Simulation summary

Within r²SCAN, Zn2TeS [Cm] is found to have a bulk modulus K of 61 GPa. Within r²SCAN, triclinic ReZr3Ba2F20 [P1, triclinic] is found to have a bulk modulus K of 36 GPa. cubic ZnLi2Ge [F-43m, cubic] was studied in r²SCAN+rVV10, where its bulk modulus K equals 58 GPa. Within r²SCAN+rVV10, monoclinic ordered Bi2Te2.5Se0.5 [Cm, monoclinic] is found to have a bulk modulus K of 30 GPa.